DFT results

Crystal	Space group	Functional	Result
NaTl3Pu2Se6	C2/m	r2SCAN+rVV10	formation energy -1.18 eV per atom
CaTiP₂O₈	No. 15	DFT-r2SCAN	elastic constant (C44) 80.7 GPa; elastic constant (C55) 43.4 GPa; elastic constant (C66) 52.3 GPa; elastic constant (C15) 3.8 GPa; elastic constant (C25) 9.9 GPa; elastic constant (C35) -4.3 GPa
(O2)PbF5	P-1	DFT-HSE06	theoretical least direct gap 2.92 eV; theoretical band gap with spin-orbit coupling 2.92 eV
In₂Au₃Ag₄	No. 2	DFT-r2SCAN	volume 18.3 Å³ per atom
Ag₈Te₂S	No. 12	DFT-r2SCAN	unscreened plasma energy of free electrons 2.65 eV; least unscreened plasma energy over polarisations 2.23 eV; lowest plasmon 11.30 eV; sunlight absorbed by an opaque piece 61 %; daylight through a 10 nm film 38 %; width of hyperbolic range 0.00 eV
AlAg₃Sc₄	No. 166	DFT-r2SCAN	electrons per atom (filled shells, Sc 3d) 1.8; band centre from the Fermi level (filled shells, Sc 3d) -1.74 eV; electrons per atom (filled shells, Ag 4d) 9.7; band centre from the Fermi level (filled shells, Ag 4d) -5.37 eV; electrons per atom (filled shells, Al 3p) 2.9; band centre from the Fermi level (filled shells, Al 3p) -2.16 eV
SnIn₃Pd₁₂	No. 123	DFT-r2SCAN	interband ε2 (0.5 eV) 45; interband ε2 (0.75 eV) 25; interband ε2 (1 eV) 25; interband ε2 (1.25 eV) 29; interband ε2 (1.5 eV) 39; interband ε2 (2 eV) 26
RbFeP2O7	P21/c	r2SCAN+U shifted to the HSE06 gap	refractive index at 589 nm (at 17° from a) 1.68; refractive index at 589 nm (along b) 1.72; refractive index at 589 nm (at 33° from c) 1.72
Sc₄NSe₃	No. 65	DFT-r2SCAN	bulk modulus 102 GPa
TiLaOSe₂	No. 12	r2SCAN shifted to the HSE06 gap	refractive index at 589 nm (at 20° from c) 2.67; refractive index at 589 nm (at 26° from a) 3.06; refractive index at 589 nm (at 27° from b) 3.32
Mg4Rh3Ag	I4/mmm	DFT-r2SCAN	formation energy -0.45 eV per atom
Pd2Pt5Sn	Pbam	DFT-r2SCAN	absorption of a small sphere in water (400 to 700 nm) 15 μm²/μm³; absorption of a small sphere in water (700 to 1350 nm) 3.2 μm²/μm³